When Fᵢ in cubic Nb [#229] (F absorbed from F₂ gas into its preferred site, coordinated to 6 Nb) is calculated with PBEsol on rescaled r2SCAN geometries (remark: not checked against measurements), the solution energy without ZPE correction is -1.72 eV and the ZPE-corrected solution energy (ZPE from r2SCAN) is -1.69 eV.
We ran LAK on r2SCAN geometries on an O atom (bonded to 3 Ga at 1.86 to 1.96 Å) in amorphous-phase Ga₂O₃ (defect-free quenched configuration #6) (remark: such values missed their lab check; a learned potential made the glass) and found that its electric quadrupole coupling constant C_Q of the O-17 nucleus is 5.62 MHz.
When initially bare diamond(100), with symmetric dimers (2×1), after adsorbing 7.9 O per nm² (1.01 nm² cell) is calculated with RPBE//r2SCAN+rVV10 (remark: a rebuilt layer, which a real surface needn't reach; r2SCAN+rVV10 missed its lab check on level shifts; r2SCAN+rVV10's magnetism here may be an artefact), the change in the vacuum level from the unmodified surface, with potentials aligned deep in the slab is 1.74 eV.
When an O atom (bonded to 1 In, 1 Ga and 2 Zn at 1.84 to 2.25 Å) in amorphous oxide with a metal composition of In:Ga:Zn = 1:1:4 (defect-free quenched configuration #5) is calculated with r2SCAN with semicore states (remark: such values missed their lab check; a learned potential made the glass), the electric quadrupole coupling constant C_Q of the O-17 nucleus is 3.04 MHz.
We ran r2SCAN-D4/SMD//B3LYP-D4 on the aqueous cleavage of the Ge-N bond of GeF3-NHGe(OH)3 (a cluster model of the oxidised surface of a nitride of Ge) by H2O2 (keeping its O-O bond) (3 further explicit waters, etchant at 1 mol/L, associative path) (remark: this method missed its lab check; rough, as its top isn't a saddle) and found that its maximum Gibbs energy rise from the reactants or any on- or off-path minimum to a later transition state at 25 °C is 49.5 kJ/mol and its common logarithm of the transition-state theory (TST) rate per bond per second in 1 molar etchant at 25 °C is 4.1.
We ran HSE06 on Mn_Zn in zinc-blende ZnSe (using elemental reference phases for the atomic chemical potentials) (remark: a hybrid suits this metal reservoir poorly; not checked against measurements) and found that its E_form (EF at midgap) is -0.77 eV, its thermodynamically stable charge state at EF = E_VBM + Eg/2 is 0.00 e and its E_form at the VBM (q = 0) is -0.77 eV.
We ran PBEsol + Landauer transport on W occupying the Al sublattice at the Σ9 (221)[11̄0] symmetric tilt boundary of CsCl-structured RuAl (solute concentration per unit boundary area: 1.25 nm⁻²) (remark: the same calculation in r2SCAN missed its lab check on pure metals' clean boundaries; the solute hardly binds there; the solute's site lies off the boundary plane; may not be converged) and found that its segregation-induced change in GB specific resistance is 0.1 fΩ m², its resistance–area product (RA) is 0.919 fΩ m², its average probability of electron reflection is 55.9 % and its Landauer–Büttiker conductance per unit area is 0.6079 ×10¹⁵ S/m².
We ran r2SCAN+rVV10 on the band of the symmetric N-H stretch of NH2 bonded to two Hf (2 modes per cell) at the reacting site before the step N-H* + MoO2Cl2 → N-MoO2Cl* + HCl on aminated monoclinic HfO₂(001) with surface densities of 3.8 bridging NH₂/nm² and 3.8 bridging OH/nm² (A_cell = 1.1 nm²) (remark: not checked against measurements) and found that its absolute IR intensity A per cell (E-field perpendicular to the surface) is 2.9 km/mol.